DFT results

crystal & case & functional & remark & result \\
\hline
amorphous Si92Ca8 oxynitride with 76% N & - & r²SCAN+rVV10 & a learned potential made the glass & vibrational specific heat (harmonic, T = 100 K) 0.186 kJ/(kg K); vibrational specific heat (harmonic, T = 150 K) 0.336 kJ/(kg K); vibrational specific heat (harmonic, T = 200 K) 0.473 kJ/(kg K); vibrational specific heat (harmonic, T = 250 K) 0.593 kJ/(kg K); vibrational specific heat (harmonic, T = 300 K) 0.694 kJ/(kg K); vibrational specific heat (harmonic, T = 400 K) 0.845 kJ/(kg K) \\
amorphous Si$_{0.1}$B$_{0.52}$N$_{0.15}$H$_{0.23}$ (ρ = 2.345 g/cm³) & - & r²SCAN+rVV10 & a learned potential made the glass & vibrational specific heat (harmonic, T = 500 K) 1.53 kJ/(kg K); vibrational specific heat (harmonic, T = 600 K) 1.68 kJ/(kg K) \\
amorphous Se$_{94}$Si$_6$ & - & r²SCAN+rVV10 & a learned potential made the glass & average Born effective charge of Se -0.15 e; average Born effective charge of Si 2.41 e \\
amorphous SiO$_2$-TiO$_2$-Al$_2$O$_3$-ZrO$_2$ (26 mol% TiO$_2$, 6.2 mol% ZrO$_2$ and 4.2 mol% Al$_2$O$_3$, balance SiO$_2$) & - & r²SCAN+rVV10 & a learned potential made the glass & mass density ρ$_m$ 2.823 g cm⁻³; Young's modulus (Y) 74.724 GPa; ⟨CN_cation⟩ 4.310; mean bond length 1.727 Å; formation energy E$_f$ -3.080 eV per atom \\
amorphous Te$_{67}$Ge$_{33}$ & - & r²SCAN+rVV10 & a learned potential made the glass & mass density ρ$_m$ 5.430 g cm⁻³; Young's modulus (Y) 22.795 GPa; average coordination number 2.720; mean bond length 2.681 Å; formation energy E$_f$ 0.056 eV per atom \\
amorphous La82Zr18 oxide & - & r²SCAN+rVV10 & a learned potential made the glass & Cahill minimum lattice thermal conductivity at 300 K 0.74 W m-1 K-1; high-temperature k$_{min}$ from the Cahill model 0.81 W m-1 K-1; longitudinal speed of sound 4.66 km s⁻¹; transverse sound speed c$_T$ 2.32 km s⁻¹ \\
amorphous Al$_2$O$_3$-TiO$_2$ (45 mol% TiO$_2$, balance Al$_2$O$_3$) & - & r²SCAN+rVV10 & a learned potential made the glass & dens. 3.46 g cm⁻³ \\
amorphous HfAl2O5 & Se on O's site & hybrid DFT (HSE06) & this method failed its lab check; a learned potential made the glass; the carrier often lies away from the defect & site-to-site spread (1σ) of the (0/-1) transition level above the valence band maximum 0.34 eV \\